First-principles data

Crystal & Symmetry & Case & Functional & Result \\
\hline
Al$_{3}$B$_{5}$N$_{8}$ & Amm2, orthorhombic & - & r2SCAN+D3(BJ) & lattice constant a 2.665 Å; lattice constant b 13.75 Å; lattice constant c 9.486 Å; density 2.360 g/cm³; mean distance to the nearest neighbour 1.507 Å; shortest distance from B to its first shell of neighbours 1.422 Å \\
AlGaO$_{3}$ & R3c, rhombohedral & (11-20) biaxial strain, ε = +2% & PBEsol & lattice constant a 4.948 Å; lattice constant c 13.47 Å; density 5.137 g/cm³; mean distance to the nearest neighbour 1.894 Å; shortest distance from Ga to its first shell of neighbours 1.914 Å; longest distance from Ga to its first shell of neighbours 2.136 Å \\